Y2Ir4ZnGe3 [P-4m2]; r²SCAN; Im ε_inter at ħω = 3 eV: 12; Im ε_inter at ħω = 5 eV: 7.7
rhombohedral Y8Sb3AsTe4 [R-3m]; r2SCAN+rVV10; E_form: -1.58 eV atom⁻¹
monoclinic GdSrLiSe3 [C2/m]; r2SCAN+rVV10; hole effective mass at 11° from [101]: 0.42 m0; effective hole mass along a direction tilted 25° from the c axis: 2.1 m0; b-axis hole effective mass: 4.2 m0
Sc2Ir3Si [R-3m]; r²SCAN; unscreened plasma energy of the conduction electrons: 4.06 eV; lowest of the three principal unscreened plasma energies: 3.40 eV; energy of the lowest-lying plasmon: 19.32 eV; plasmonic quality factor −ε1/ε2 at 633 nm: 0.03; fraction of incident sunlight absorbed by an opaque specimen: 40 %; luminous transmittance T_lum for a 10 nm thin film: 19 %
AuTaTe5 [Cmcm]; r2SCAN+rVV10; Im ε_inter at ħω = 0.5 eV: 24; Im ε_inter at ħω = 0.75 eV: 20; Im ε_inter at ħω = 1 eV: 19; Im ε_inter at ħω = 1.25 eV: 18; Im ε_inter at ħω = 1.5 eV: 15; Im ε_inter at ħω = 2 eV: 14
tetragonal GaAgCa6 [I4/mmm]; r²SCAN; unscreened plasma energy of the conduction electrons: 3.55 eV; lowest of the three principal unscreened plasma energies: 3.43 eV; energy of the lowest-lying plasmon: 9.84 eV; plasmonic quality factor −ε1/ε2 at 633 nm: 1.9; fraction of incident sunlight absorbed by an opaque specimen: 29 %; luminous transmittance T_lum for a 10 nm thin film: 61 %
Li5NAt2 [Immm]; r²SCAN; effective mass of holes in the c direction: 2.8 m0; hole effective mass along [100]: 3.5 m0; b-axis hole effective mass: 29 m0
Pt3B [Imm2]; r²SCAN; unscreened plasma energy of the conduction electrons: 6.17 eV; lowest of the three principal unscreened plasma energies: 5.76 eV; energy of the lowest-lying plasmon: 22.28 eV; plasmonic quality factor −ε1/ε2 at 633 nm: 0.48; fraction of incident sunlight absorbed by an opaque specimen: 34 %; luminous transmittance T_lum for a 10 nm thin film: 28 %